Computed values

N at the Σ9 (114)[1-10] symmetric tilt grain boundary in fcc Ir, 0.8 solute atoms per nm² | RPBE (remark: the same calculation in r2SCAN missed its lab check; a lower structure may exist) | E_seg at the most stable site (reference: most stable site in bulk Ir, negative = bound): -1.42 eV